Calculated properties

At the HSE06 hybrid DFT level, the (111) face of Si (elemental silicon) (12.6 Å film, hydrogen-capped) shows a calculated energy gap of 1.62 eV. In the lab, bulk Si (cubic, Fd-3m) shows a band gap of 1.12 eV (298 K).

At the SCAN level, a 2D sheet of P-gold monobromide (2 layers) shows an ionization potential (IP) of 5.40 eV.

According to RPBE, neutral iron on the cobalt site in rhombohedral Fe2Co [R32, No. 155] (24-atom cell) has a density of states N(E) averaged over approximately EF ± 0.4 eV of 1.493 states/eV per atom.

At the HSE06 hybrid DFT level, the (0001) face of hexagonal MoSn2 [P6222, No. 180] (12.3 Å film) shows an electron work function of 3.97 eV.

According to LAK, a neutral aluminum vacancy (site 2 of 2) in monoclinic InGaAl2N4 [Pm, No. 6] (32-atom cell, from the pure elements) (remark: doubtful: it includes the strain energy of another functional's geometry) has a defect formation enthalpy ΔHf of 8.74 eV.

At the revPBE level, monoclinic HfTaSi4 [C2/m, No. 12] shows a density of states N(E) averaged over approximately EF ± 0.4 eV of 0.392 states/eV per atom.

At the PBE0 level, tetragonal HfZrGe2O8 [I-4, No. 82] shows a calculated maximum gap around the Fermi energy of 6.686 eV and a calculated occupied-unoccupied gap of 6.686 eV.

According to DFT (PBE), the (010) face of orthorhombic ZrTiNbN3 [Imm2, No. 44] (4.4 Å film) has an electron work function of 2.71 eV.

According to DFT (PBE), monoclinic Al6Sb5P [Cm, No. 8] has an effective mass of electrons of 0.12 mₑ.

According to r2SCAN meta-GGA, a neutral iridium vacancy (site 2 of 2) in orthorhombic ZrTaIr2Si2 [Pmn21, No. 31] (24-atom cell, from the pure elements) has a defect formation enthalpy ΔHf of 3.10 eV.

According to LDA+U, a 2D sheet of orthorhombic ZnTiO2Cl2 [Pmm2, No. 25] (3 layers) (remark: doubtful) has an ionization potential (IP) of 5.86 eV.

At the revTPSS level, a lutetium atom occupying a calcium lattice site in cotunnite-type calcium dihydride [Pnma, No. 62] (1 in 8) shows a calculated maximum gap around the Fermi energy of 3.303 eV and a calculated occupied-unoccupied gap of 0.000 eV.

At the DFT-LDA level, the (001) face of rutile hafnium dioxide (8.1 Å film) shows a CBM depth below vacuum of 2.09 eV. Experiment gives HfO2 (phase not stated) an electron affinity of 2.7 eV.

At the r2SCAN meta-GGA level, the (110) face of B11 ZrAg [P4/nmm, No. 129] (7.3 Å film) shows a surface energy of 1.62 J m⁻².

According to DFT (PBE), HfGeO4 [I41/a] (remark: doubtful: it includes the strain energy of another functional's geometry) has a ΔHf of -2.53 eV atom⁻¹.

According to DFT (PBE), rhombohedral MnS (manganese monosulfide) [R-3m, No. 166] has a highest spin moment of any atom of 4.085 Bohr magnetons. In the lab, MnS (α, Fm-3m) shows an ordered moment of 5 μB (for Mn, 4.2 K).

According to DFT (PBEsol), tetragonal CrFe4B2Si [I4/mcm, No. 140] has a density of states N(E) averaged over approximately EF ± 0.4 eV of 0.966 states/eV per atom, an electron spin polarization in an energy window around EF of -15.05 % and a highest spin moment of any atom of 1.329 Bohr magnetons.

At the DFT (PBEsol) level, ThGe2 [Cmcm] shows a density of states N(E) averaged over approximately EF ± 0.2 eV of 0.342 states/eV per atom.

At the r2SCAN meta-GGA level, a neutral S vacancy (next to 2 Sn and 1 Zr) in a sheet of ZrSn2S6 (27-atom cell) (remark: doubtful) shows an ionization potential (IP) of 6.24 eV.

According to DFT (PBEsol), a neutral oxygen vacancy (3-fold site) in orthorhombic Ti3N2O3 [Cmcm, No. 63] (48-atom cell) has an average displacement of first-nearest-neighbor atoms away from the defect site of 0.251 angstrom and a displacement d_max of the most displaced host atom of 0.315 angstrom.

According to LAK, N substituting for O (next to 1 Mo) in WMoO6 [P4/n] (1 in 24) has a total magnetization of the cell of 1 Bohr magnetons and a highest spin moment of any atom of 0.500 Bohr magnetons.

According to SevenNet-0 (machine-learned potential), a titanium atom occupying a gallium lattice site in tetragonal Sc2InGaN4 [I4/mmm, No. 139] (1 in 4) has a substitution energy of -2.78 eV.

At the PET-OMat-S+D3(BJ) (machine-learned potential) level, the (100) face of tetragonal InAl2P3 [I-4m2, No. 119] (7.9 Å film) shows a surface energy of 1.02 J m⁻².

According to optB88-vdW, CaB2C2 [I4/mcm] has an average volume per atom of 10.5 Å^3/atom.

According to HSE06 hybrid DFT, rhombohedral In3Ga2P2As3 [R3m, No. 160] has a calculated energy gap of 0.65 eV.

According to r2SCAN meta-GGA, the (10-10) face of hexagonal tantalum heminitride [P-31m, No. 162] (4.6 Å film) has a density of states N(E) averaged over approximately EF ± 0.2 eV of 0.705 states/eV per atom.

According to HSE06@PBE, the (010) surface of TaNbO5 [P21/m] (5.7 Å film) has an ionization potential (IP) of 7.36 eV.

According to revPBE, the (11-20) face of rhombohedral CdZnSe2 [R3m, No. 160] (8.1 Å film) has an ionization potential (IP) of 5.59 eV.

According to PET-OMat-S (machine-learned potential), orthorhombic Ta2B (ditantalum boride) [Pbcn, No. 60] (remark: without LO-TO splitting) has a top zone-centre optical mode of 706 cm-1.

According to optB86b-vdW, monoclinic ScInN2 [Cm, No. 8] has an effective mass of electrons of 0.50 mₑ.

According to DFT (PBEsol), orthorhombic Pb6ZnSnSe3Te5 [Amm2, No. 38] has an average volume per atom of 30.0 Å^3/atom.

At the DFT (PBE) level, the (100) surface of Mo2AsP [Pmn21] (6.6 Å film) shows a density of states N(E) averaged over approximately EF ± 0.2 eV of 0.800 states/eV per atom.